Computed values

Calculations on ZnAl2Se4 (R3m) with r2SCAN+D3(BJ) yield a ΔEf of -0.87 eV/atom.

With r2SCAN, we obtain for Sc4ZrN5 (I4/m) (+1% biaxial strain in the (100) plane) a c-axis lattice parameter of 4.555 Å, a mass density of 4.856 g/cc, an avg. NN distance rNN of 2.242 Å, a shortest N nearest-neighbour distance of 2.237 Å, a longest N–neighbour distance in the first coordination sphere of 2.289 Å and a lattice strain Δd/d0 of the (100) planes of -0.472 %.